We ran r2SCAN+U on CuMn2CrO6 (space group C2/m) (remark: the magnetic order is undecided) and found that its maximum on-site magnetic moment is 2.77 Bohr magnetons, its μ_0M_s is 0.85 T and its ferromagnetic stabilization energy relative to the lowest competing magnetic order is 1 meV per magnetic atom.
We ran DFT-r2SCAN on a (021)-oriented SrAgAsO₄ surface (space group Cmcm) and found that its surface energy is 0.62 J/m2.
When a (0001)-oriented Mg₄Ti₃N₆ surface (space group R3̄m) is calculated with the study of adsorption in HSE06+D4 (starting from r2SCAN's structures), the E_ads(Cl) from HSE06+D4 is -2.21 eV, the ΔE_ads(OH) at the HSE06-D4 level is -2.21 eV and the E_ads(Cl) − E_ads(OH) (HSE06+D4) is 0.00 eV.
When Cs₂Ca₂BiSb (space group P4mm) is calculated with the study of doping limits (r2SCAN+rVV10, against HSE06's band edges), the p-type doping limit relative to the valence band maximum is 0.03 eV and the n-type dopability limit below the conduction-band minimum (CBM) is -0.69 eV.